{"formula": "a single Mo adatom at a close-packed step of Rh(100)", "xc": "r²SCAN+rVV10", "remark": "this method missed its lab check on barriers; the program warned about an electronic state; the slab's magnetism may be an artefact", "activation energy for adatom hopping on the upper terrace [eV]": 1.324, "migration barrier along the step bottom, by hopping [eV]": 0.993, "step-descent barrier by hopping, from the upper step edge [eV]": 1.763, "Ehrlich-Schwoebel (ES) barrier, hopping mechanism, as descent saddle minus terrace saddle [eV]": 0.822, "interlayer diffusion barrier by the exchange (push-out) mechanism, from the upper step edge [eV]": 0.498, "Ehrlich–Schwöbel barrier via atomic exchange (saddle-point energy at the step minus that on the terrace) [eV]": -0.443}
{"formula": "cubic diamond (C)", "case": "F_i center", "xc": "r2SCAN", "QTAIM charge of the F atom with the defect in the +1 charge state [e]": -0.73, "QTAIM charge of the F atom with the defect in the 0 charge state [e]": -0.71, "QTAIM charge of the F atom with the defect in the -1 charge state [e]": -0.72}
{"formula": "hydroxylated α-Al2O3(0001), with 15.3 bridging OH per nm²", "case": "O atom (in C2F3O2; bonded to C; accepting an H bond from O) of the adsorbed product of the step OH* + CF3COOH → O2CCF3* + H2O, coverage 0.73 per nm²", "xc": "r²SCAN ΔSCF on r²SCAN+rVV10 geometries", "remark": "not checked against measurements; the product may have lower forms", "initial-state O 1s chemical shift referenced to C-bonded O in the free CF3COOH molecule [eV]": -1.64}
{"formula": "a-In–Ga–Zn–O with cation ratio In:Ga:Zn = 1:1:4", "case": "O atom (bonded to 1 In and 3 Zn; 3.22 Å from the defect) at an O vacancy (charge +2; the missing O was bonded to 1 In and 3 Zn; nearest metals In at 1.6 Å, Zn at 2.5 Å, Zn at 2.5 Å, Zn at 2.7 Å and Ga at 3.0 Å)", "xc": "HSE06 on r²SCAN geometries", "remark": "such values missed their lab check; a learned potential made the glass", "¹⁷O C_Q [MHz]": -2.62}
{"formula": "wurtzite GaN", "sg": "P63mc", "case": "Ge on Ga's site next to Li on Ga's site, charge -1, Cs symmetry, local vibrational mode: the highest of 8, mostly of atoms other than the defect's Li", "xc": "HSE06 at r²SCAN's lattice", "remark": "may lie within the host's longitudinal optical band", "harmonic frequency ω [cm^-1]": 785}
{"formula": "monoclinic (P21/c) ZrO2 with Sr on 3.12% of the cation sites and compensating vacancies on 1.56% of the O sites", "case": "clamped to the polar phase's (001) plane at +2% biaxial strain, in its own lowest orientation, one quasi-random Zr31SrO63 cell", "xc": "r²SCAN+rVV10", "crystal density [g/cm^3]": 5.738, "effective infrared-active mode frequency [cm^-1]": 343}
{"formula": "o-ZrO2 (Pca2₁, polar)", "case": "ε_xx = ε_yy = +3% referred to the polar phase's (001) plane, this phase's own lowest-energy orientation", "xc": "r²SCAN+rVV10", "average QTAIM atomic charge of Zr [e]": 2.69, "average QTAIM atomic charge of O [e]": -1.35}
{"formula": "charge-compensated Mn-doped tetragonal HfO2 (P42/nmc) with Mn on 3.12% of cation sites and vacancies on 1.56% of O sites", "case": "stress-free, Hf31MnO63 SQS supercell, one configuration", "xc": "r²SCAN+rVV10", "effective coordination of Mn atoms": 4.9, "mean bond length at Mn sites [Å]": 2.138, "effective coordination of Hf atoms": 6.6, "mean bond length at Hf sites [Å]": 2.132, "effective coordination of O atoms": 3.3, "mean bond length at O sites [Å]": 2.133}